Calculated properties

When ordered Ta₀.₇₅Nb₀.₂₅ [Fm3̄m] is calculated with GGA-PBEsol, the density of states within about 0.2 eV of the Fermi energy is 1.366 states/eV per atom, the mean carrier speed at the Fermi energy is 5.658 10⁵ m/s, the modulus of rigidity (Hill average) is 62.73 GPa, the aggregate Young's modulus Y (VRH) is 170.5 GPa, the elastic tensor component C11 is 284.4 GPa and the elastic tensor component C12 is 160.1 GPa.

When L12 AlCu₃ is calculated with GGA-PBEsol, the average volume per atom is 12.0 Å^3/atom.

We ran TM on Ag₂NaTe₂Tl [P3̄m1] and found that its reciprocal of the direction-averaged inverse hole effective mass is 0.840 m_0.

When KLiMoSe₄ [I4̄] is calculated with r²SCAN, the average high-frequency dielectric constant is 3.825 and the orientationally averaged refractive index in the long-wavelength limit is 1.956.

We ran TPSS on CsKSSb₂SeTe₂ [P1] and found that its CBM effective mass is 0.74 m_0.

We ran r²SCAN on CdInGaSe2Te2 [C2] (+1.2% uniaxial strain along [001]) and found that its static dielectric constant ε_0 is 10.8.

When Cs₂F₅Mo [P4/mmm] (ε_biax = +1.5% in the (001) plane, all other strains zero) is calculated with PBEsol+DMFT (remark: not the ground state), the maximum dynamically screened moment of a d shell in the paramagnetic state is 2.855 μB and the maximum short-time (τ = 0) d-shell moment is 2.950 μB.

When Al₂GaMoSc₂ [C2/m] is calculated with SCAN (remark: doubtful: it includes the strain energy of another functional's geometry), the ΔE_f is -0.50 eV per atom.

When Ge₃HfN₂Zr₄ [Fmmm] is calculated with MACE-MPA-0 (machine-learned potential) (remark: doubtful: it relaxed to a cell whose proportions differ from the given one's by over 8%), the modulus of rigidity (Hill average) is 46.47 GPa, the aggregate Young's modulus Y (VRH) is 122.2 GPa, the Poisson's ratio (Hill) is 0.315, the longitudinal sound velocity v_l (polycrystalline) is 4.843 km/s, the isotropic aggregate V_S is 2.516 km/s and the θ_D from the mean sound velocity is 320.8 K.

When V4IrAu [P4/mmm] is calculated with GGA-PBEsol, the ρ is 11.88 g/cc, the average nearest-neighbor distance ⟨d_NN⟩ is 2.563 Å, the a-axis lattice constant is 3.020 Å, the c lattice constant is 9.088 Å and the first-shell ⟨d⟩ at the V site is 2.738 Å.

We ran GGA-PBEsol on CTiW [P31m] and found that its elastic tensor component C33 is 460.0 GPa, its elastic tensor component C44 is 143.9 GPa, its Poisson's ratio (Hill) is 0.282, its longitudinal sound velocity v_l (polycrystalline) is 6.481 km/s, its isotropic aggregate V_S is 3.569 km/s and its θ_D from the mean sound velocity is 513.1 K.

When MoCu3Al2 [P4/mmm] is calculated with r²SCAN, the lowest ω_opt(Γ) (< 0 if imaginary) is 115.1 1/cm.

We ran evGW0@r2SCAN on KTaAs2 [I-42d] and found that its theoretical minimum vertical band gap is 1.363 eV.

When Ag₂CsKS₄Zr [P2] (ε_biax = +2.4% in the (010) plane, all other strains zero) is calculated with HSE, the theoretical minimum vertical band gap is 3.439 eV.

When GaAl3As2PSb [Cm] is calculated with HSE, the average volume per atom is 23.8 Å^3/atom.

We ran GGA-PBEsol on GaV [Cmcm] and found that its lowest ω_opt(Γ) (< 0 if imaginary) is 39.58 1/cm.